DFT results

Task: estimate the DFT-PBEsol result for rhombohedral Y₆WO₁₂ (R3̄, No. 148) (remark: doubtful).
Answer: directionally averaged hole effective mass (harmonic mean) 2.112 m_0

Task: estimate the r²SCAN+rVV10 result for LiCdBN2 (I-4m2).
Answer: directionally averaged hole effective mass (harmonic mean) 0.893 m_0

Task: estimate the TASK result for Si2HCl5 (P21/c).
Answer: directionally averaged hole effective mass (harmonic mean) 3.477 m_0

Task: estimate the TASK result for trigonal Hg₂Zn₄S₃Se₃ (P3m1, No. 156).
Answer: directionally averaged hole effective mass (harmonic mean) 0.411 m_0

Task: estimate the r²SCAN+D3(BJ) result for Al3GaGe4Se4 (C2/m).
Answer: directionally averaged hole effective mass (harmonic mean) 0.194 m_0 and configurational energy (Pm ordering taken as zero) -0.772 meV/atom

Task: estimate the vdW-DF-cx result for rhombohedral NaCl₃ (R3̄m, No. 166) (+0.5% [11̄00] uniaxial strain) (remark: doubtful).
Answer: directionally averaged hole effective mass (harmonic mean) 2.491 m_0

Q: What does DFT (r2SCAN) give for AuScO2 (R-3m)?
A: The directionally averaged hole effective mass (harmonic mean) is 0.405 m_0.

Task: estimate the DFT (LDA) result for trigonal HfTiSnS₆ (P3m1, No. 156).
Answer: directionally averaged hole effective mass (harmonic mean) 0.837 m_0

Task: estimate the GLLB-SC result for orthorhombic ordered GeSe₀.₅Te₀.₅ (Pmn2₁, No. 31) ((010) plane strained biaxially by -1.2%).
Answer: directionally averaged hole effective mass (harmonic mean) 0.186 m_0

Q: What does DFT (r2SCAN) give for orthorhombic SrIn₂O₄ (Ama2, No. 40) ((001) plane strained biaxially by +1.5%)?
A: The directionally averaged hole effective mass (harmonic mean) is 1.280 m_0, the total energy per atom referenced to zero strain is 2.379 meV/atom and the average in-plane normal stress (+ tensile, − compressive) is 1.535 GPa.

Task: estimate the r²SCAN+D3(BJ) result for BaCuSeF (P4/nmm).
Answer: directionally averaged hole effective mass (harmonic mean) 0.798 m_0

Task: estimate the DFT (r2SCAN) result for RbK3I4 (Cmmm).
Answer: directionally averaged hole effective mass (harmonic mean) 1.135 m_0, shear modulus (VRH average) 6.31 GPa, aggregate Young's modulus Y (VRH) 16.13 GPa, νH 0.277 and longitudinal wave speed cL in a polycrystal 2.533 km s⁻¹